With r²SCAN+rVV10, we obtain for a Pd monomer at a close-packed step on Ag(100) (remark: this method missed its lab check on metal adatoms) an adsorption energy at the step foot, relative to the free atom (negative = bound) of -3.893 eV.
With r²SCAN molecular dynamics, we obtain for the recoil ejection of F from the surface of initially bare Al(100), then modified (added F: 12.6 per nm²) (kick along the outward normal to the F atom, which has 2 F-Al bonds to the surface and is outermost, 1.27 nm² cell at 0 K, one trajectory after a recoil of 9.717 eV) (remark: the fragment may still share charge with the slab where its flight was stopped) an instantaneous restoring force experienced by F at time 5.56 fs of 4.12 eV/Å, an instantaneous restoring force experienced by F at time 11.84 fs of 3.90 eV/Å, an instantaneous restoring force experienced by F at time 17.94 fs of 2.93 eV/Å, an instantaneous restoring force experienced by F at time 26.51 fs of 1.98 eV/Å, an instantaneous restoring force experienced by F at time 36.59 fs of 1.08 eV/Å and an instantaneous restoring force experienced by F at time 46.11 fs of 0.67 eV/Å.
Calculations on NO on an initially clean (110) surface of In0.5Ga0.5As (undissociated, 0.69 molecules/nm²) with HSE06-D3//r²SCAN+rVV10 (remark: the same calculation in r2SCAN+rVV10 missed its lab check; the alloy is an ordered stand-in; a bond of the surface opens) yield an adsorption energy, negative when adsorption is favourable of -0.12 eV.
With harmonic transition-state theory on optB88-vdW//rev-vdW-DF2, we obtain for the reaction chd* → cyclo[CH2CHCHCHCHCH]* + H* on Ir(111) precovered with 2.5 Me-amd per nm² (1.61 nm² cell, Me-amd: N,N'-dimethylacetamidinate, chd: 1,3-cyclohexadiene) (remark: the same calculation in rev-vdW-DF2 missed its lab check on clean surfaces' barriers; any barrier to entering the layer is left out; may be too fast, as any rise to the separated fragments isn't counted) a log10 of the reactive sticking probability at 300 °C, assuming no blocking by the layer of -0.1.
Calculations on cadmium substituting for silicon (Cd_Si) in hexagonal NbSi2 (niobium disilicide) (space group P6_222, #180) (chemical potentials bounded by the elemental phases or spontaneous vacancy formation, competing compounds not considered) with RPBE on r²SCAN geometries (remark: not checked against measurements) yield a solution energy of Cd under Nb-rich conditions, relative to bulk Cd of 1.43 eV and a solution energy of Cd under Si-rich conditions, relative to bulk Cd of 2.22 eV.
With hybrid DFT (HSE06), we obtain for Mg on Hf's site next to a vacancy of O in monoclinic HfO2 (space group P21/c) (on the O site with 3 Hf neighbours at a mean 2.08 Å, net spin 0 μB at charge +2 and 1 μB at charge +1) (remark: one charge is never the lowest (negative U); the carrier changes its orbital on the way; one vibration describes it poorly; from an extrapolated curve; such barriers missed their lab check, and real ones can be far lower) a classical activation energy for electron capture at charge +2, from the CC diagram of 0.01 eV and a Marcus barrier height for electron trapping at the defect with charge +2 of 0.08 eV.
With PBEsol on HSE06 geometries, we obtain for a zinc–lithium defect pair (Zn_Ga–Li_Ga) in beta-gallium oxide (space group C2/m, #12) (q = 0, S = 1/2, 4-fold and 4-fold coordinated Ga sites with mean O–Ga distances of 1.84 and 1.84 Å, approximate C1 symmetry) a summed spin population Σρ(Ga) of -0.01 electrons, a summed spin population Σρ(Li) of 0.00 electrons, a summed spin population Σρ(O) of 1.01 electrons and a summed spin population Σρ(Zn) of 0.01 electrons.
Calculations on the first transition state in the aqueous cleavage of the Hf-O bond of Hf(OH)3-OY(OH)2(H2O) (a cluster model of doped or mixed HfO2) by H3PO4 (3 further explicit waters, etchant at 1 mol/L, a path on which the metal first binds the new group; at this point: Hf-O forms) with B3LYP-D4/C-PCM yield an internuclear distance of the scissile Hf–O bond to the leaving group of 2.107 Å, an abs(ν_imag) of 78 cm^-1, a forming Hf–O bond distance of 3.166 Å and an angle between the forming bond and the leaving-group bond of 75 degrees.
Calculations on the reaction Al(CH3)3* → Al(CH3)2* + CH3* on Al-terminated RuAl(100) precovered with 1.9 chd per nm² (1.61 nm² cell, chd: 1,3-cyclohexadiene) with rev-vdW-DF2 (remark: this method puts whole depositions too far uphill; the program warned about an electronic state) yield a reaction energy at infinite separation of the adsorbed species of 0.19 eV.
Calculations on the aqueous conversion of [Sn(H3SiO4)2(H2O)2] (seesaw, singlet, ligand bound by 2 O, protonated at O ×6) to [Sn(H3SiO4)2(H2O)] (trigonal pyramidal, singlet, ligand bound by 2 O, protonated at O ×6) (balanced by liquid water; ligand, in any protonation state: silicate) with PBE0-D3(BJ)/SMD//B3LYP-D4 with no outer waters (remark: not checked against measurements) yield a standard Gibbs energy difference (products − reactants) at 25 °C of -3.5 kJ/mol.
Calculations on the 3C polytype of SiC (F-43m) with oxygen substituting for 3.12% of the silicon at a dopant density of 1.5×10²¹ cm⁻³ (periodic array of neutral dopants, at the undoped r2SCAN lattice, second-lowest competing form, site symmetry -43m) with DFT (r2SCAN) (remark: not checked against measurements) yield an energy relative to the favored configuration with site symmetry mm2 of 0.57 eV, a mean radius R1 of the first coordination shell of O of 1.948 Å and a distance of O from the ideal lattice position of 0.00 Å.
With RPBE-D3//r²SCAN+rVV10, we obtain for Mo(CO)6/hydroxylated wz-ZnO(0001) with a bridging OH coverage of 5.6 nm⁻² (undissociated, 0.92 molecules/nm²) (remark: not checked against measurements; the slab has an unscreened polarization field; a bond of the surface opens) an adsorption energy, negative when adsorption is favourable of -1.12 eV.
With r²SCAN+rVV10, we obtain for a loss peak (mostly the O-H stretch of weakly hydrogen-bonded OH bonded to Si) in the infrared difference spectrum (after less before, reacting groups only, field normal to the surface, 20 cm-1 line width) of the step O-H* + HfCl4 → O-HfCl3* + HCl on α-quartz SiO2(10-10) with 7.6 vicinal silanols per nm² (1.3 nm² cell) (remark: not checked against measurements; the product may have lower forms) a decrease in IR intensity per cell (single-line equivalent, matched by peak height) of 27 km/mol.
With r²SCAN ΔSCF on r²SCAN+rVV10 geometries, we obtain for a Cl atom (bonded to Si of the surface) of reacted ClF3 (split into Cl (on Si) and 3 × F (on Si)) on Si0.5Ge0.5(100)-(2×1), with one Cl on each dimer atom (coverage 0.82 per nm²) (remark: not checked against measurements; one random arrangement of the alloy; other products may be lower) an EB(Cl 2p3/2) − EB(Cl 2p3/2 of Cl bonded to 3 F in gas-phase ClF3) of -7.40 eV, a ΔBE_initial(Cl 2p3/2) vs. Cl bonded to 3 F in ClF3(g) of -5.10 eV and an electronic relaxation part of the chlorine 2p3/2 XPS shift, referenced to Cl attached to 3 F in ClF3 vapour of -2.30 eV.
With optB88-vdW//rev-vdW-DF2, we obtain for HCOOH* → HCOO* + H* on ethylbenzene-precovered Ru(10-15) (1.8 molecules/nm²) (1.69 nm² cell, PhEt: ethylbenzene) (remark: not checked against measurements; an adsorbed state may be short-lived) a reaction energy at infinite separation of the adsorbed species of -1.57 eV.
Calculations on the reaction WO(C2H5)Cl3* + H* → WOCl3* + C2H6* on W(110) with optB88-vdW//rev-vdW-DF2 (remark: the same calculation in rev-vdW-DF2 missed its lab check; a lower path, on which other bonds change too, may exist; the barrier may be far too high, as the path may not begin at the reactant's lowest pose) yield an Ea relative to separately adsorbed reactants of 1.33 eV.
Calculations on the reaction HCOOH* → COOH* + H* on Rh(111) precovered with 1.9 (Cp) per nm² (1.57 nm² cell) with rev-vdW-DF2 (remark: not checked against measurements; an adsorbed state may be short-lived) yield a reaction energy at infinite separation of the adsorbed species of -0.73 eV.
Calculations on one O2 molecule on free-standing monolayer h-BN with a ten-atom hole (two fused rings) whose 8 rim atoms each carry one H (the relaxed defect's two sides differ, and one is called the upper) with r²SCAN+rVV10 (remark: the molecule can also react with the sheet) yield a ZPE correction to the energy of the transition state for passing through, relative to the free gas of 0.018 eV.
With hybrid DFT (HSE06), we obtain for tungsten substituting for titanium (W_Ti) in rutile (titanium dioxide) (charge 0, spin 1, about Cs symmetry, nucleus: Ti with 6 O at 1.99 to 2.06 Å, with the most spin) (remark: hardly checked against measurements for such a metal; the orbital term is left out, and may be large) a ⁴⁷Ti anisotropic hyperfine coupling b (A∥ = a + 2b) of 7.05 MHz.
With DD-PBE0 on HSE06 geometries, we obtain for a tantalum–lanthanum defect pair (Ta_Hf–La_Hf) in HfZrO4 (HZO) (space group Pc, #7) (polar orthorhombic phase, Hf and Zr in alternate (001) planes, charge +1, spin 1/2, about C1 symmetry, nucleus: Hf with 7 O at 2.03 to 2.26 Å, 2.1 Å from the atom with the most spin) (remark: a lower, rearranged state exists) a spin density integrated over the atom's Voronoi cell of -0.012 electrons.
With DFT-PBEsol, we obtain for rock salt Zn0.67Mg0.33O with S on 4.17% of the anion sites (zero pressure, one Zn32Mg16O46S2 SQS) (remark: the same calculation in r2SCAN+rVV10 missed its lab check) a relative energy with respect to the wurtzite phase of 111.4 meV per formula unit.
With r²SCAN+rVV10, we obtain for Ca/Ge co-doped zinc-blende AlN (4.17% Ca and 4.17% Ge, as fractions of cation sites) (zero pressure, one Al44Ca2Ge2N48 SQS) an average Bader charge of Al of 2.49 e, an average Bader charge of Ge of 2.03 e, an average Bader charge of Ca of 1.40 e and an average Bader charge of N of -2.43 e.
With hybrid DFT (HSE06), we obtain for Ge on Y's site next to interstitial O in cubic Y2O3 (space group Ia-3) (in its lowest form at each charge) (remark: not checked against measurements) a lowest principal elastic dipole moment at charge +1 and EF = Ev (positive sign: defect expands the lattice) of -7.6 eV, a middle eigenvalue of the elastic dipole tensor, charge state +1, EF at the valence band maximum (positive for lattice expansion) of -6.1 eV and an elastic dipole tensor, max. principal value (q = +1, EF at VBM, > 0 for expansion) of -0.7 eV.
With rev-vdW-DF2, we obtain for chd adsorbed on Mo(110) precovered with 5.3 I per nm² (1.12 nm² cell, chd: 1,3-cyclohexadiene) (remark: the layer rearranges into a higher form than its reference, and a lower one may exist) a q_Bader(ads) of -1.06 e, an adsorbate-induced work function change of -0.15 eV and a highest harmonic wavenumber of the adsorbate of 3030 cm^-1.
With LAK with a full core hole on r²SCAN geometries, we obtain for an O atom (neighbours Ga at 1.82 Å (which has 4 O), Zn at 1.93 Å (4 O), Zn at 1.93 Å (5 O)) in a-In–Ga–Zn–O with cation ratio In:Ga:Zn = 1:3:6 (no defects, quench #6, broadening = 1 eV, energy calibrated to expt. ZnO peak) (remark: not checked against measurements; a learned potential made the glass) an O K-edge σ_abs at peak 1 of 3 of 1.16 Mb, an O K-edge XAS intensity at the top of peak 2 of 3 (as a cross section) of 0.68 Mb and an O K-edge XANES intensity at the top of peak 3 of 3 (as a cross section) of 0.47 Mb.
Calculations on [Hf(C3H2O4)(OH)(H2O)5]⁺(aq) (square antiprismatic, singlet, ligand bound by 2 carboxyl O; ligand, in any protonation state: malonate) with ωB97M-V/SMD//B3LYP-D4 with 12 explicit outer waters yield a total IAO charge of the explicit outer hydration shell of 0.37 e.
Calculations on reacted MeOH (split into CH3O (on Zr) and H (on O)) on bare (001) surface of monoclinic ZrO2 (surface coverage 0.93 nm⁻²) with r²SCAN on r²SCAN+rVV10 geometries (remark: the surface is metastable, as it has a lower form; other products may be lower) yield a change in the vacuum energy level from the adsorbate-free to the adsorbate-covered surface of -0.43 eV.
With DD-r²SCAN, we obtain for iridium substituting for gallium (Ir_Ga) in zinc-blende gallium phosphide (space group F-43m, #216) (N↑ − N↓ equivalent to 3 μB at q = -1 and 2 μB at q = -2) (remark: the spin is unsure) a trap level Et − Ev (1-/2-) of 1.87 eV and a trap depth Ec − Et (1-/2-) of 0.48 eV.
With transition-state theory on ωB97M-V//r²SCAN+rVV10, we obtain for the reaction O-SnMe3* + H2O → O-SnMe2(OH)* + CH4 (co-reactant's ligand exchange; following O-H* + SnMe4 → O-SnMe3* + CH4; the grafted Sn is bonded to one O of the surface) on OH-covered bixbyite In2O3(111), bridging OH site density 3.4 per nm² (surface supercell of 1.78 nm²) (remark: r2SCAN+rVV10 missed its lab check on barriers; a higher saddle may lie on the way; the barrier may be largely the molecule's release from another site) a common logarithm of the rate constant in s⁻¹ for the adsorbed reactant to cross the barrier at 400 °C of -0.5.
With DFT (r2SCAN), we obtain for a Zn atom (bonded to 4 O; 3.94 Å from the defect) at an O vacancy holding one H (charge -1; as H on metal; the missing O was bonded to 2 In and 2 Zn; nearest metals Zn at 1.7 Å, In at 1.8 Å, Zn at 2.0 Å, In at 2.4 Å and In at 3.5 Å) in a-In–Ga–Zn–O with cation ratio In:Ga:Zn = 2:1:3 (remark: not checked against measurements; a learned potential made the glass; it may ionize in a larger cell; metals trap two of the electrons, and in HSE06 such forms are almost never as stable as charge +1; without the cell's charged background, about 0.2 eV higher per unit of positive charge; with the core hole its sign may differ) a Zn 1s XPS binding energy shift (initial-state approximation) referenced to the mean of all Zn sites in the defect-free film of -0.34 eV and a Zn 1s binding energy shift without final-state effects, relative to the same atom in the absence of the defect of -0.03 eV.
With hybrid DFT (HSE06), we obtain for a nitrogen–fluorine defect pair (N_O–F_O) in cassiterite (tin dioxide) (charge +1, spin 1/2, about C2v symmetry, nucleus: N with 3 Sn at 2.09 to 2.15 Å, part of the defect and with the most spin) a p contribution to the site's PAW-sphere spin magnetisation of 0.593 electrons.
Calculations on a periodically ordered alloy containing 1 Si_N per 8 N lattice sites in TiN (titanium nitride) (space group Fm-3m, #225) (neutral Ti8N7Si cell of symmetry Fm-3m, in tension along [100], other stresses relaxed) with DFT (r2SCAN) yield an elastic strain energy per atom under a tensile strain of 15% of 193.2 meV atom⁻¹, an elastic strain energy per atom under a tensile strain of 17.5% of 237.8 meV atom⁻¹ and an elastic strain energy per atom under a tensile strain of 20% of 280.3 meV atom⁻¹.